First-principles data

PBEsol+DMFT at 600 K with a fixed double counting gives ScMn2Ga5 (space group I4/mmm) a proportion of states on the magnetic ions at the poorer edge of the DMFT band gap, defined as 0 if the gap is absent or set by a broad band of 0.00 % and a mean persistent Mn moment (DMFT) of 2.89 Bohr magnetons.